{"compound": "IrNi2", "space_group": "I4/mmm", "system": "Pt substituting for Ir, 5.88% Pt", "method": "r²SCAN", "DOS within ~0.4 eV of E_F [states/eV per atom]": 1.588}
{"compound": "Ga2Al2BAs5", "space_group": "R3m", "system": "(11-20) surface, t_film = 5.8 Å", "method": "r2SCAN+rVV10", "specific surface energy [J m⁻²]": 0.8}
{"compound": "Rh4CuAl5", "space_group": "P4/mmm", "system": "Ru substituting for Rh (site 2 of 2), 1 in 16", "method": "HSE06", "DOS within ~0.4 eV of E_F [states/eV per atom]": 0.158}
{"compound": "RbNa2AuO2", "space_group": "Pnnm", "system": "(010) surface, t_film = 10.1 Å", "method": "r2SCAN+SOC", "electron affinity χ [eV]": 0.7}
{"compound": "BaScTe3", "space_group": "C2/m", "system": "(001) surface, 8.1 Å film", "method": "HISS+SOC", "VBM depth below vacuum [eV]": 5.1}
{"compound": "LaAlGe2", "space_group": "Cmcm", "system": "(001) surface, t_film = 7.1 Å", "method": "BEEF-vdW", "work function [eV]": 3.7}
{"compound": "Sr3CaFe4O12", "space_group": "Amm2", "system": "substitutional Ba on the Sr site (site 3 of 3), substituted fraction x = 1/6", "method": "OFR2", "remark": "doubtful: it includes the strain energy of another functional's geometry", "energy of substitution [eV]": 0.4}
{"compound": "Hf2Zr3N5", "space_group": "I4/mmm", "system": "(001) surface, 11.3 Å film", "method": "PBEsol", "DOS within ~0.2 eV of E_F [states/eV per atom]": 0.337}
{"compound": "Cs2NaLi3As2", "space_group": "Pm", "system": "substitutional Sr on the Na site, substituted fraction x = 1/4", "method": "vdW-DF-cx", "remark": "doubtful: it includes the strain energy of another functional's geometry", "energy of substitution [eV]": 0.3}
{"compound": "Hg2ZnCd7S4Se6", "space_group": "Cm", "method": "HSE06", "remark": "doubtful: it includes the strain energy of another functional's geometry", "energy of mixing ΔE_mix (reference states: HgZn4S2Se3 and HgCd4S2Se3, both in space group R3m) [meV/atom]": 1.955}
{"compound": "ZrCu2Ga", "space_group": "P6_3/mmc", "system": "(10-10) surface, t_film = 7.2 Å", "method": "SG4", "work function [eV]": 3.8}
{"compound": "Ga3AlN4", "space_group": "R3m", "system": "(11-20) surface, t_film = 4.7 Å", "method": "r2SCAN+D4", "specific surface energy [J m⁻²]": 2.5}
{"compound": "V3GaC", "space_group": "Cmcm", "system": "(110) surface, t_film = 11.3 Å", "method": "PBEsol", "calculated E_g [eV]": 0.0}
{"compound": "Ba4SbTe2Br", "space_group": "I4/mmm", "system": "(100) surface, t_film = 6.9 Å", "method": "LDA", "remark": "doubtful: it includes the strain energy of another functional's geometry", "specific surface energy [J m⁻²]": 0.3}
{"compound": "stibnite Sb2S3", "system": "substitutional Ge on the Sb site (3-fold site), substituted fraction x = 1/16", "method": "r²SCAN", "remark": "doubtful: it includes the strain energy of another functional's geometry", "energy of substitution [eV]": 0.8}
{"compound": "In2Te3", "space_group": "C2/m", "system": "isolated sheet, 1 layer thick", "method": "optPBE-vdW", "calculated smallest valence-to-conduction band gap at the same k-point [eV]": 0.807, "expt.": "bulk In2Te3 (F-43m): smallest direct gap 1.14 eV (298 K)"}